Computed values

Formula; Symmetry; System; lab value; Theory; Remark; Computed max. energy gap near EF [eV]; Computed energy gap between occupied and unoccupied states [eV]
SrGe2O5; C2/c; In substituting for Ge (6-fold site), 1 in 8; -; AM05; -; 2.543; 0.000
Cd₇S₂Te₅; R3m, #160; -; -; M08-SO; -; 2.443; 2.443
InGaAlP₃; Pm, #6; -; -; vdW-DF-C09; -; 1.407; 1.407
2H-YCuO2; P63/mmc; Ru substituting for Y, 1 in 8; undoped YCuO2 (phase not stated): optical gap 3.5 eV; TPSSh; doubtful: the run may have ended in a false, metastable or unconverged electronic or spin state; 1.594; 0.000
CuCoSnS₄; Imma, #74; Al on the Co site, 1 in 4; -; hybrid DFT (HSE06); -; 1.422; 1.422
CaGeO3 wollastonite; P-1; In substituting for Ca (site 3 of 3), 1 in 6; -; hybrid DFT (HSE06); -; 3.915; 0.000
Bi2Ge3O9; P63/m; Cd substituting for Bi, 1 in 4; -; optB86b-vdW; -; 2.915; 0.016
ordered Ge₀.₃₇₅Si₀.₆₂₅; P2/m, #10; Sb on the Si site (site 3 of 5), 1 in 20; -; hybrid DFT (HSE06); -; 0.627; 0.000